| Formula | Symmetry | System | Functional | Remark | Substitutional energy [eV] |
|---|---|---|---|---|---|
| Hf2IrTa | P4/mmm, tetragonal | Pt_{Ir} center, 1 in 8 | optB88-vdW | doubtful: it includes the strain energy of another functional's geometry | -0.28 |